At the PBEsol on HSE06 geometries level, Sn on a lattice site paired with a lattice vacancy in Si (charge -1, spin 1/2, about C2h symmetry, nucleus: Si with 3 Si at 2.34 to 2.40 Å and 1 Sn at 2.81 Å, 3.8 Å from the atom with the most spin, mean of 2 alike) (remark: sensitive to the k-mesh) shows an atomic spin population (Voronoi partitioning) of -0.011 electrons. At the HSE06 level, a vanadium dopant on a Ga site in GaInO4Zn in #10 (Ga and Zn ordered in rows, charge +1, spin 1/2, about Cs symmetry, nucleus: V with 5 O at 1.71 to 2.12 Å, part of the defect and with the most spin) shows an atomic spin population (Voronoi partitioning) of 0.970 electrons, a s contribution to the site's PAW-sphere spin magnetisation of 0.007 electrons, a Np↑ − Np↓ in the atom's PAW sphere of 0.005 electrons and a Nd↑ − Nd↓ in the atom's PAW sphere of 0.958 electrons. According to PBEsol on HSE06 geometries, a Si dopant on an Al site paired with H in an interstitial position in alpha-Al2O3 in #167 (charge -1, spin 1/2, about C3 symmetry, nucleus: Si with 1 H at 1.41 Å and 3 O at 1.80 Å, part of the defect and with the most spin) has an atomic spin population (Voronoi partitioning) of 0.516 electrons. According to r2SCAN on HSE06 geometries, the Hf vacancy in HfO4Si in #141 (charge -1, spin 1/2, about C1 symmetry, nucleus: Si with 4 O at 1.58 to 1.66 Å, 3.24 Å from the atom with the most spin) (remark: this charge is never the stable one) has an atomic spin population (Voronoi partitioning) of -0.001 electrons.